Calculated properties

| compound | symmetry | system | method | surface energy [J/m²] |
|---|---|---|---|---|
| MgHf2Pt2 | P4/mbm | (210) surface | r²SCAN | 1.82 |
| Sc6Os7Al16 | Fm-3m | (311) surface | r²SCAN+rVV10 | 2.19 |
| Al₁₀MgO₁₆(11-20) surface | R3m, no. 160 | - | r²SCAN | 2.03 |
| In₅Mg₂(201) surface | C2/c, no. 15 | - | r²SCAN | 0.39 |